DFT results

r2SCAN+rVV10 run on surface formed by adsorbing HCl on bare rutile GeO2(110) at an areal density of 3.7 nm⁻², 1.07 nm² cell (remark: from a provisional projection; sensitive to the slab's thickness) finished: back-bond strength as mean ICOHP before modification, O–Ge bonds that stay intact at surface O bonding to 1 added H = -7.64 eV, average O-Ge back-bond ICOHP after surface modification (unbroken bonds, surface O with 1 added H) = -5.26 eV